First-principles data

crystal	case	theory	remark	result
non-crystalline Ta₂O₅ with 4.7 surface OH groups per square nanometer	MoCl5 adsorbed on a full inhibitor layer of butanethiol (bound by BuSH + OH* → C4H9S* + H2O; 3.1 per nm²), A = 1.27 nm² per cell	optB88-vdW//r2SCAN+rVV10	not checked against measurements; one patch of a glass that a learned potential made; other bonds change too; the slab has a lower form	adsorption energy for molecular (undissociated) adsorption, negative if favourable -1.50 eV
amorphous 1:1:2 indium-gallium-zinc oxide	O atom (bonded to 3 Zn at 1.90 to 1.94 Å), pristine structure from quench run 2	HSE06 on r2SCAN geometries	such values missed their lab check; a learned potential made the glass	C_Q(¹⁷O) 3.91 MHz
W(110), with half a layer of O in threefold hollows (2×1)	recoil ejection of O from the surface, kick along the outward normal to the O atom, which has 3 O-W bonds to the surface and is outermost, 1.13 nm² cell at 0 K	r²SCAN	this method missed its lab check on differences between elements' cohesive energies	rigid dissociation energy for loss of neutral O (no atoms relaxed) 7.39 eV
free-standing monolayer h-BN with a Stone-Wales defect and one adsorbed Ta atom	landing site for approach from below	r2SCAN+rVV10	this method missed its lab check; the atom heals the defect	z − z_mid, with z_mid the mid-plane of the sheet -1.75 Å